First-principles data

Task: estimate the HISS result for a Si dangling bond (backed by three C) with added SH near the interface of SiO2 on the polar faces of 4H-SiC (0.8 Å into the 4H-SiC from its (0001) silicon-face interface with SiO2 (interface 1)) (remark: one site in one model; a lower structure may be missing; the passivant also bonds to other atoms; the same calculation in HSE06 missed its lab check).
Answer: +1/0 CTL referenced to the 4H-SiC VBM 0.49 eV